Calculated properties

- CaSi (Cmcm), Si on Ca's site paired with one Ca vacancy: r2SCAN meta-GGA (remark: not checked against measurements; a lower path may exist; uses lower magnetic states in which it wasn't relaxed) ΔV_m (b axis) 3.0 Å3, harmonic transition state theory (hTST) attempt frequency for jumps along b 7.0 THz, modulus of the imaginary phonon frequency at the saddle-point configuration, jump along [010] 2.8 THz